Calculated properties

| Crystal | Space group | Theory | Bulk modulus [GPa] |
|---|---|---|---|
| triclinic Cu2ZnSnTe3Se | P1 | r²SCAN+rVV10 | 57 |
| monoclinic HfMoO4 | C2/m | r²SCAN+U | 230 |
| monoclinic Pb2WO5 | C2/m | r²SCAN | 35 |
| monoclinic CaGa2O4 | P21 | r²SCAN | 57 |